DFT results

Within PBEsol, LiIn3P2Se2 (P-4m2, #115) is found to have an elastic constant C13 of 34.67 GPa, an elastic constant C33 of 55.85 GPa, an elastic constant C44 of 23.04 GPa, a Poisson's ratio (Hill average) of 0.305, a longitudinal speed of sound in a polycrystal of 3.969 km/s and a transverse speed of sound in a polycrystal of 2.100 km/s. Within r2SCAN, NiIr2 (P-3m1, #164) is found to have an elastic constant C13 of 174.2 GPa, an elastic constant C33 of 582.3 GPa, an elastic constant C44 of 157.8 GPa, a Poisson's ratio (Hill average) of 0.268, a longitudinal speed of sound in a polycrystal of 5.500 km/s and a transverse speed of sound in a polycrystal of 3.096 km/s. GaSc4InN6 (P3m1, #156) was studied in PBEsol, where its elastic constant C13 equals 99.74 GPa, its elastic constant C33 equals 419.6 GPa, its elastic constant C44 equals 120.1 GPa, its Poisson's ratio (Hill average) equals 0.237, its longitudinal speed of sound in a polycrystal equals 8.302 km/s and its transverse speed of sound in a polycrystal equals 4.875 km/s. Within PBEsol, FeMnO3 (R-3, #148) is found to have an elastic constant C13 of 133.3 GPa, an elastic constant C33 of 300.5 GPa, an elastic constant C44 of 54.63 GPa, a largest spin moment on one atom of 3.266 μB, a Poisson's ratio (Hill average) of 0.324 and a longitudinal speed of sound in a polycrystal of 7.056 km/s. Within PBEsol, TiNbP2 (R3m, #160) is found to have an elastic constant C13 of 141.1 GPa, an elastic constant C33 of 253.9 GPa, an elastic constant C44 of 131.5 GPa, a Drude plasma energy (mean over directions) of 3.894 eV, a Drude plasma energy (in the basal plane) of 3.691 eV and a Drude plasma energy (along c) of 4.273 eV. Within HSE12s, MoRuAg (I4mm) is found to have an elastic constant C13 of 118.8 GPa, an elastic constant C33 of 212.0 GPa, an elastic constant C44 of 83.94 GPa, a Poisson's ratio (Hill average) of 0.288, a longitudinal speed of sound in a polycrystal of 5.002 km/s and a transverse speed of sound in a polycrystal of 2.727 km/s. Ga2AlPAs2 (P3m1) was studied in PBEsol, where its elastic constant C13 equals 36.94 GPa, its elastic constant C33 equals 151.4 GPa, its elastic constant C44 equals 38.98 GPa, its Poisson's ratio (Hill average) equals 0.254, its Vickers hardness (empirical estimate) equals 6.722 GPa and its longitudinal speed of sound in a polycrystal equals 5.542 km/s. ZnIn2SnP4 (I-42m) was studied in LDA, where its elastic constant C13 equals 57.06 GPa, its elastic constant C33 equals 109.7 GPa, its elastic constant C44 equals 50.98 GPa, its Poisson's ratio (Hill average) equals 0.278, its longitudinal speed of sound in a polycrystal equals 5.110 km/s and its transverse speed of sound in a polycrystal equals 2.834 km/s. TaRu2Cu (I-4m2, #119) was studied in HSE06, where its elastic constant C13 equals 193.3 GPa, its elastic constant C33 equals 399.9 GPa, its elastic constant C44 equals 130.0 GPa, its Poisson's ratio (Hill average) equals 0.331, its longitudinal speed of sound in a polycrystal equals 5.466 km/s and its transverse speed of sound in a polycrystal equals 2.750 km/s. CsBrCl2 (R-3m, #166) was studied in PBEsol, where its elastic constant C13 equals 3.14 GPa, its elastic constant C33 equals 35.95 GPa, its elastic constant C44 equals 4.39 GPa, its Poisson's ratio (Hill average) equals 0.281, its longitudinal speed of sound in a polycrystal equals 2.372 km/s and its transverse speed of sound in a polycrystal equals 1.309 km/s. CdBePH (P3m1) was studied in PBEsol, where its elastic constant C13 equals 46.06 GPa, its elastic constant C33 equals 66.26 GPa, its elastic constant C44 equals 26.34 GPa, its Poisson's ratio (Hill average) equals 0.346, its longitudinal speed of sound in a polycrystal equals 4.487 km/s and its transverse speed of sound in a polycrystal equals 2.179 km/s. Ti3In2 (R-3m, #166) was studied in PBEsol, where its elastic constant C13 equals 56.62 GPa, its elastic constant C33 equals 186.3 GPa, its elastic constant C44 equals 60.70 GPa, its largest spin moment on one atom equals 0.638 μB, its Poisson's ratio (Hill average) equals 0.344 and its longitudinal speed of sound in a polycrystal equals 4.854 km/s. Within PBEsol, ordered MgS0.2Te0.8 (R3m, #160) is found to have an elastic constant C13 of 26.93 GPa, an elastic constant C33 of 65.54 GPa, an elastic constant C44 of 10.10 GPa, a Poisson's ratio (Hill average) of 0.357, a longitudinal speed of sound in a polycrystal of 3.927 km/s and a transverse speed of sound in a polycrystal of 1.853 km/s. Within PBEsol, LiLaSe2 (R-3m) is found to have an elastic constant C13 of 25.36 GPa, an elastic constant C33 of 52.16 GPa, an elastic constant C44 of 17.96 GPa, a Poisson's ratio (Hill average) of 0.281, a longitudinal speed of sound in a polycrystal of 3.691 km/s and a transverse speed of sound in a polycrystal of 2.038 km/s. HfTiNbAu (P4mm, #99) was studied in PBEsol, where its elastic constant C13 equals 127.2 GPa, its elastic constant C33 equals 192.1 GPa, its elastic constant C44 equals 69.81 GPa, its Poisson's ratio (Hill average) equals 0.365, its longitudinal speed of sound in a polycrystal equals 4.185 km/s and its transverse speed of sound in a polycrystal equals 1.928 km/s. Within HSEsol, TaIr (P4/mmm, #123) is found to have an elastic constant C13 of 223.4 GPa, an elastic constant C33 of 560.9 GPa, an elastic constant C44 of 155.1 GPa, a Poisson's ratio (Hill average) of 0.325, a longitudinal speed of sound in a polycrystal of 4.929 km/s and a transverse speed of sound in a polycrystal of 2.510 km/s. Mg3Co2Ga (P4/mmm, #123) was studied in HSE06 (remark: doubtful: it relaxed to a cell whose proportions differ from the given one's by over 8%), where its elastic constant C13 equals 49.71 GPa, its elastic constant C33 equals 84.99 GPa, its elastic constant C44 equals 56.60 GPa, its largest spin moment on one atom equals 1.931 μB, its Poisson's ratio (Hill average) equals 0.254 and its longitudinal speed of sound in a polycrystal equals 5.011 km/s. Within PBEsol, Hf2AuCu (P4/mmm, #123) is found to have an elastic constant C13 of 145.2 GPa, an elastic constant C33 of 170.3 GPa, an elastic constant C44 of 41.35 GPa, a Drude plasma energy (mean over directions) of 4.191 eV, a Drude plasma energy (in the basal plane) of 4.147 eV and a Drude plasma energy (along c) of 4.278 eV. Cd2GeSiN4 (I-4, #82) was studied in PBEsol, where its elastic constant C13 equals 145.1 GPa, its elastic constant C33 equals 206.5 GPa, its elastic constant C44 equals 115.7 GPa, its Poisson's ratio (Hill average) equals 0.300, its longitudinal speed of sound in a polycrystal equals 6.608 km/s and its transverse speed of sound in a polycrystal equals 3.534 km/s. Within PBEsol, LiCu2AsS4 (I-42m, #121) is found to have an elastic constant C13 of 54.50 GPa, an elastic constant C33 of 86.07 GPa, an elastic constant C44 of 35.25 GPa, a Poisson's ratio (Hill average) of 0.325, a longitudinal speed of sound in a polycrystal of 5.068 km/s and a transverse speed of sound in a polycrystal of 2.582 km/s. Within PBEsol, Cs3AuI2 (I4/mmm, #139) is found to have an elastic constant C13 of 2.21 GPa, an elastic constant C33 of 24.66 GPa, an elastic constant C44 of 2.14 GPa, a Poisson's ratio (Hill average) of 0.302, a longitudinal speed of sound in a polycrystal of 1.878 km/s and a transverse speed of sound in a polycrystal of 0.999 km/s. HgZn3S2Se2 (P3m1, #156) was studied in PBEsol, where its elastic constant C13 equals 43.36 GPa, its elastic constant C33 equals 122.3 GPa, its elastic constant C44 equals 22.09 GPa, its Poisson's ratio (Hill average) equals 0.329, its longitudinal speed of sound in a polycrystal equals 4.157 km/s and its transverse speed of sound in a polycrystal equals 2.097 km/s. ScHfN (P3m1, #156) was studied in PBEsol, where its elastic constant C13 equals 66.84 GPa, its elastic constant C33 equals 253.2 GPa, its elastic constant C44 equals 11.29 GPa, its Drude plasma energy (mean over directions) equals 3.193 eV, its Drude plasma energy (in the basal plane) equals 3.498 eV and its Drude plasma energy (along c) equals 2.472 eV. ordered RbBr0.2I0.8 (I4/mmm, #139) was studied in PBEsol, where its elastic constant C13 equals 3.06 GPa, its elastic constant C33 equals 28.25 GPa, its elastic constant C44 equals 2.96 GPa, its Poisson's ratio (Hill average) equals 0.291, its longitudinal speed of sound in a polycrystal equals 2.285 km/s and its transverse speed of sound in a polycrystal equals 1.240 km/s.